DFT results

When a neutral vacant In site (Va_In) (3-fold site) in BaPtIn5 (P4/mmm, No. 123) (supercell size: 28 atoms) is calculated with r2SCAN+SOC, the N(E) within ~0.4 eV of EF is 0.402 states/eV per atom. When Ni substituting for Pd (site 2 of 3) in Ba2Pd4SnSb3 (C222) (1 in 12) is calculated with DFT (PBEsol), the N(E) within ~0.4 eV of EF is 0.528 states/eV per atom. When CrPd6Ga (P4/mmm, No. 123) is calculated with DFT (PBEsol), the N(E) within ~0.4 eV of EF is 0.969 states/eV per atom, the spin polarisation near the Fermi level is 40.87 % and the largest single-site spin moment (m_max) is 2.635 μB. We ran rev-vdW-DF2 on Sc3RuGa3Ge2 (P31m, No. 157) and found that its N(E) within ~0.4 eV of EF is 0.343 states/eV per atom. We ran rev-vdW-DF2 on neutral Pd on the Hf site (Pd_Hf) in HfPdNiAl (P-3m1, No. 164) (supercell size: 32 atoms) and found that its N(E) within ~0.4 eV of EF is 0.551 states/eV per atom. When W3Mo (C2/m, No. 12) is calculated with HSEsol, the N(E) within ~0.4 eV of EF is 0.364 states/eV per atom. We ran HISS on Mn2AuS4 (Fd-3m) and found that its N(E) within ~0.4 eV of EF is 0.299 states/eV per atom, its spin polarisation near the Fermi level is 99.14 % and its largest single-site spin moment (m_max) is 4.138 μB. When Hg substituting for In (next to 1 As and 5 Sb) in In7As3Sb4 (C2/m) (1 in 21) is calculated with r2SCAN meta-GGA, the N(E) within ~0.4 eV of EF is 0.486 states/eV per atom. We ran HSE06 hybrid DFT on Au4In5Sn3 (R3m, No. 160) and found that its N(E) within ~0.4 eV of EF is 0.305 states/eV per atom. We ran BEEF-vdW on As-site Sn (Sn_As) in BaTaRuAs2 (I-4m2, No. 119) (sublattice concentration 1/10) and found that its N(E) within ~0.4 eV of EF is 0.535 states/eV per atom. We ran DFT (PBEsol) on Sc substituting for W (12-fold site) in W (Pm-3n) (1 in 32) and found that its N(E) within ~0.4 eV of EF is 0.502 states/eV per atom. When Zn substituting for Si (site 2 of 3) in La2TiIr3Si4 (C222) (1 in 12) is calculated with r2SCAN meta-GGA, the N(E) within ~0.4 eV of EF is 0.625 states/eV per atom.